Simulation summary

We ran r²SCAN+rVV10 on CdAlSiAs₃ [C222₁] and found that its E_form is -0.31 eV per atom.
We ran r2SCAN on YCd₂SbO₆ [R3] and found that its E_form is -2.09 eV per atom.
When AgS [Cmcm] is calculated with PBE, the E_form is -0.02 eV per atom.
We ran r²SCAN+rVV10 on Cs₂GeTe₃ [C2/m] and found that its E_form is -0.80 eV per atom.
When CaLaN2H [R3m] is calculated with PBEsol, the E_form is -1.04 eV per atom.
When KCaBr₂Cl [Cmcm] is calculated with r²SCAN+rVV10, the E_form is -2.36 eV per atom.
When RbTl₂BSe₃ [P2₁/m] is calculated with r²SCAN+rVV10, the E_form is -0.63 eV per atom.
When CoRh₂Sn₃ [Amm2] is calculated with r2SCAN, the E_form is -0.29 eV per atom.
We ran r²SCAN+rVV10 on YbAu [Pm-3m] and found that its E_form is -0.92 eV per atom.
We ran r²SCAN+rVV10 on CaTe₃ [I4/mmm] and found that its E_form is -0.90 eV per atom.
We ran r2SCAN on Mg₅Pt₅Zn₆Al₄ [I-4] and found that its E_form is -0.54 eV per atom.
When Na₃AsS₃ [P2₁3] is calculated with r2SCAN, the E_form is -1.02 eV per atom.
When Li₃Hg [Fm-3m] is calculated with r2SCAN, the E_form is -0.28 eV per atom.
When Rb₂RhInH₆ [Fm-3m] is calculated with r2SCAN, the E_form is -0.24 eV per atom.
When Mg₂OsH₆ [R-3] is calculated with r²SCAN+rVV10, the E_form is -0.41 eV per atom.
When HBO₂ [P2₁] is calculated with r2SCAN, the E_form is -1.97 eV per atom. Measurements on HBO2 (phase not stated) find a formation enthalpy of -794.25 kJ/mol (298.15 K).
When NaGa(SeO3)2 [Pnma] is calculated with r2SCAN, the E_form is -1.37 eV per atom.
We ran r2SCAN on HfMnP2 [P-3m1] and found that its E_form is -0.99 eV per atom.
We ran r2SCAN on LuCu₂Ge₂ [I4/mmm] and found that its E_form is -0.46 eV per atom.
When Zr₆IrPb₂ [P-62m] is calculated with r2SCAN, the E_form is -0.48 eV per atom.
We ran optB86b-vdW on SnO [P2₁/c] and found that its E_form is -1.38 eV per atom. Measurements on SnO (romarchite, P4/nmm) find a formation enthalpy of -280.71 kJ/mol.
We ran r2SCAN on Li₂HgB₂ [R-3m] and found that its E_form is -0.22 eV per atom.
We ran HSE06 on Ba₃PbS₄ [Pm-3m] and found that its E_form is -1.86 eV per atom.
We ran r²SCAN+rVV10 on Li₂Si₆O₁₃ [Ccc2] and found that its E_form is -2.96 eV per atom.